First-principles data

According to PBEsol, orthorhombic KLaSi₂O₆ [No. 31] has an electron band mass of 0.54 mₑ. At the PBEsol level, monoclinic In₂Ga₂BAlAs₆ [No. 8] (remark: doubtful: the gap is so narrow that the bands may be inverted) shows an electron band mass of 0.04 mₑ. According to PBE+U, rhombohedral BaSrZr₂O₆ [No. 160] has an electron band mass of 0.56 mₑ. According to r²SCAN, trigonal Al₆AsP₅ [No. 157] has an electron band mass of 0.32 mₑ. At the PBE level, orthorhombic Li₈SiGeO₈ [No. 38] shows an electron band mass of 0.65 mₑ. According to PBE+D3(BJ), monoclinic TiBr₄ (titanium tetrabromide) [No. 15] has an electron band mass of 3.57 mₑ. At the PBEsol level, orthorhombic Al₅PAs₄ [No. 44] (remark: doubtful) shows an electron band mass of 0.31 mₑ. At the LDA level, LuAlO3 [R32] shows an electron band mass of 0.43 mₑ.